| Compound | Case | Theory | Remark | non-dissociative adsorption energy (negative if bound) [eV] |
|---|---|---|---|---|
| W (110), bare | tetrakis(tert-butoxo)hafnium adsorbed on a full inhibitor layer of acetic acid (bound by AcOH → C2H3O2* + ½ H2; 7.4 per nm²), less one molecule per cell,, 1.48 nm² cell | r2SCAN+rVV10 | not checked against measurements | -0.64 |
| non-crystalline Al2O3 with 7.2 surface OH groups per square nanometer | MoO2Cl2 adsorbed on a full inhibitor layer of aniline (bound by aniline + OH* → C6H6N* + H2O; 4.5 per nm²), 1.11 nm² cell | HSE06-D3(BJ)//r2SCAN+rVV10 | not checked against measurements; one patch of a glass that a learned potential made; the slab has a lower form | -0.38 |
| non-crystalline SiO2 with 4.1 surface OH groups per square nanometer | bis(cyclopentadienyl)dimethylhafnium adsorbed on a full inhibitor layer of trimethoxy(propyl)silane (bound by Si(nPr)(OMe)3 + H* → SiC5H13O2* + CH4O; 2.8 per nm²), 1.45 nm² cell | r2SCAN+rVV10 | not checked against measurements; one patch of a glass that a learned potential made; the slab has a lower form | -0.59 |
| amorphous Si3N4 with 4.3 NH2 and 4.3 NH per nm² | Mo(CO)6 adsorbed on a full inhibitor layer of acetylacetone (enol) (bound by Hacac + NH2* → C5H7O2* + NH3; 3.4 per nm²), less one molecule per cell,, 1.16 nm² cell | r2SCAN+rVV10 | not checked against measurements; one patch of a glass that a learned potential made; the slab has a lower form | -0.65 |
| non-crystalline HfO2 with 6.7 surface OH groups per square nanometer | (cyclopentadienyl)tris(dimethylamido)hafnium adsorbed on a full inhibitor layer of iodoethane (bound by EtI → C2H5* + I*; 1.7 per nm²), less one molecule per cell,, 1.19 nm² cell | r2SCAN+rVV10 | not checked against measurements; one patch of a glass that a learned potential made | -1.36 |
| Ru (0001), bare | tetrakis(dimethylamido)hafnium adsorbed on a full inhibitor layer of iodoethane (bound by EtI → C2H4* + I* + ½ H2; 2.5 per nm²), 1.57 nm² cell | r2SCAN+rVV10 | not checked against measurements | -1.01 |
| clean TiN(100) | pyridine adsorbed, 1.16 nm² cell | r2SCAN+rVV10 | not checked against measurements | -1.34 |
| Cu (111), bare | dichlorobis(cyclopentadienyl)hafnium adsorbed on a full inhibitor layer of aniline (bound by aniline → C6H6N* + ½ H2; 5.4 per nm²), less one molecule per cell,, 1.48 nm² cell | rev-vdW-DF2//r2SCAN+rVV10 | not checked against measurements | -0.59 |
| bare Mo(110) | tricarbonyl(cycloheptatriene)molybdenum adsorbed on a full inhibitor layer of bis(dimethylamino)dimethylsilane (bound by SiMe2(NMe2)2 → SiC6H17N2* + ½ H2; 2.0 per nm²), less one molecule per cell,, 1.54 nm² cell | optB88-vdW//r2SCAN+rVV10 | not checked against measurements; the adsorbed molecule has taken so much charge that it has all but reacted | -5.15 |